Computed values

At the DFT (r2SCAN) level, Co₃RhMn₄(100) (space group I4/mmm) (t_film = 8.1 Å) shows an E_vac − E_F of 4.33 eV.
According to DFT (PBEsol), the (10-10) surface of Zr3Mn3Ge2Si (space group P-62m) (22.7 Å film) has an E_vac − E_F of 3.64 eV.
At the hybrid DFT (HSE06) level, a (100) surface slab of PdRhAs (about 8 Å thick, orientation given in the ordered crystal's axes, with cobalt in place of the outermost rhodium) (remark: doubtful) shows an E_vac − E_F of 4.58 eV.
According to hybrid DFT (HSE06), In₃Pd₂Sr₂(001) (space group C2/m) (t_film = 13.9 Å) has an E_vac − E_F of 3.65 eV.
According to DFT (PBEsol), Al₄CuAg₂(110) (space group Imm2) (t_film = 11.3 Å) has an E_vac − E_F of 4.35 eV.
According to DFT (r2SCAN), the (010) surface of Pd2Ni3GeSi3 (space group Amm2) (5.4 Å film) has an E_vac − E_F of 4.87 eV.
According to DFT (r2SCAN), the (110) surface of MoFe2Al (space group Fm-3m) (6.1 Å film) (remark: not the ground state; doubtful) has an E_vac − E_F of 4.61 eV.
At the DFT (r2SCAN) level, Sn₄PSe₃(100) (space group I4/mmm) (t_film = 11.6 Å) shows an E_vac − E_F of 4.32 eV.